DFT results

r2SCAN+D3(BJ) predicts that TeSeO4 in Pmm2 (remark: doubtful: it includes the strain energy of another functional's geometry) has an energy relative to the Pmmn order of 4.782 meV/atom.